DFT results

## Li2RaGeTe3Se (Cm)
HSE06 results
density: 5.081 g/cm^3
average distance from each atom to its closest neighbor: 2.658 angstrom
unit cell dimension a: 9.098 angstrom
b: 10.67 angstrom
length of lattice vector c: 6.864 angstrom
angle between the a and c axes of the conventional cell: 130.5 deg

## Sc8SeS5 (Immm)
r2SCAN results
density: 3.628 g/cm^3
average distance from each atom to its closest neighbor: 2.574 angstrom
unit cell dimension a: 7.275 angstrom
b: 7.331 angstrom
length of lattice vector c: 10.28 angstrom
average distance from S to its 6 nearest neighbors: 2.576 angstrom

## MoW2FeS4 (P-1)
r2SCAN results
density: 7.891 g/cm^3
average distance from each atom to its closest neighbor: 2.410 angstrom
unit cell dimension a: 6.486 angstrom
b: 6.509 angstrom
length of lattice vector c: 6.555 angstrom
average distance from Mo to its 9 nearest neighbors: 2.591 angstrom

## B5P2AsBi2 (P1)
HSE06 results
density: 6.795 g/cm^3
average distance from each atom to its closest neighbor: 2.047 angstrom
unit cell dimension a: 4.928 angstrom
b: 5.987 angstrom
length of lattice vector c: 6.057 angstrom
average distance from Bi to its 4 nearest neighbors: 2.323 angstrom

## CsFeI3 (C2/m)
PBEsol results
density: 4.664 g/cm^3
average distance from each atom to its closest neighbor: 2.814 angstrom
unit cell dimension a: 13.24 angstrom
b: 9.421 angstrom
length of lattice vector c: 6.544 angstrom
angle between the a and c axes of the conventional cell: 96.56 deg

## Ba3NiRu2Ir3Sb5As (P1)
r2SCAN results
density: 8.796 g/cm^3
average distance from each atom to its closest neighbor: 2.705 angstrom
unit cell dimension a: 6.115 angstrom
b: 7.284 angstrom
length of lattice vector c: 9.524 angstrom
average distance from As to its 4 nearest neighbors: 2.415 angstrom

## Ba4Mg4As3PO2 (Amm2)
HSE06 results
density: 4.762 g/cm^3
average distance from each atom to its closest neighbor: 2.546 angstrom
unit cell dimension a: 6.222 angstrom
b: 6.222 angstrom
length of lattice vector c: 16.83 angstrom
average distance from As to its 8 nearest neighbors: 3.064 angstrom

## Ba8Cu5AuZn2 (Fmm2)
PBEsol results
density: 5.631 g/cm^3
average distance from each atom to its closest neighbor: 2.912 angstrom
unit cell dimension a: 9.032 angstrom
b: 9.096 angstrom
length of lattice vector c: 25.04 angstrom
average distance from Au to its 2 nearest neighbors: 2.701 angstrom